Computed values

We ran PBEsol on Ca at the Σ9 (114)[1-10] symmetric tilt grain boundary in bcc Mo (one solute atom per 0.84 nm²) (remark: the same calculation in r2SCAN missed its lab check) and found that its segregation energy from a substitutional site in bulk Mo (negative if bound) (most stable site) is -2.34 eV.